{"formula": "4H-silicon carbide", "sg": "#186", "case": "Ge at the Si position complexed with a F interstitial defect, 4H polytype, charge -1, on the Si site with 4 C at 1.88 to 1.89 Å, atom: F with 3 Si at 1.87 Å and 6 C at 2.27 to 2.30 Å, part of the defect", "xc": "r2SCAN", "ground-state Bader charge of F [e]": -0.98}
{"formula": "added fluorine atom in amorphous Ta50C25N25", "case": "most stable site in one supercell, with Ta atoms at 2.12, 2.16 and 2.52 Å", "xc": "r2SCAN", "remark": "a most stable site has a host atom moved to another place, and a lower one may have been missed; a learned potential made the glass", "q_Bader(F) [e]": -0.79, "approximate volume change per added F atom [Å³]": 9.7, "maximum atomic displacement in the host (occurring for Ta) [Å]": 2.08}
{"formula": "Si(100)-(2×1) with two F atoms per dimer, one at each end", "case": "surface F atom (bonded to Zr of the adsorbate; 0.5 Å above the adsorbate-free surface's top heavy atom) beside reacted ZrCp(NMe2)3 (split into C9H17FN2Zr (with F from the slab, on F) and C2H6N (on Si)), adsorbed at an areal density of 0.85/nm²", "xc": "r2SCAN on r2SCAN+rVV10 geometries", "remark": "other products may be lower", "ground-state Bader charge of F [e]": -0.78, "Bader charge on F in the core-hole state, including the charge of the hole [e]": -0.03}
{"formula": "wurtzite GaN", "sg": "P63mc", "case": "Cd on Ga's site next to F on N's site, charge +1, atom: F with 3 Ga at 2.12 to 2.18 Å and 1 Cd at 2.39 Å, part of the defect", "xc": "r2SCAN", "ground-state Bader charge of F [e]": -0.82}
{"formula": "bare (-111) surface of monoclinic HfO2", "case": "F atom (bonded to C; F-C 1.36 Å; one of 4 alike) of intact adsorbed hexafluorobutadiene, adsorbed at an areal density of 0.76/nm²", "xc": "r2SCAN on r2SCAN+rVV10 geometries", "remark": "at best metastable, as a reacted form is lower", "ground-state Bader charge of F [e]": -0.66, "Bader charge on F in the core-hole state, including the charge of the hole [e]": 0.06, "Bader electrons gained by the adsorbate upon core-hole creation (overestimates the charge transfer)": 0.24, "range (max − min) of F 1s shifts over like atoms in the initial-state approximation [eV]": 0.64}
{"formula": "pristine β-Si3N4(0001)", "case": "F atom (bonded to Si of the surface; one of 3 alike) of reacted octafluorocyclobutane (split into C4F5 (on N and Si) and 3 × F (on Si)), adsorbed at an areal density of 0.67/nm²", "xc": "r2SCAN on r2SCAN+rVV10 geometries", "remark": "the surface is metastable, as it has a lower form; other products may be lower", "ground-state Bader charge of F [e]": -0.83, "Bader charge on F in the core-hole state, including the charge of the hole [e]": -0.03, "Bader electrons gained by the adsorbate upon core-hole creation (overestimates the charge transfer)": 0.18, "range (max − min) of F 1s shifts over like atoms in the initial-state approximation [eV]": 0.39}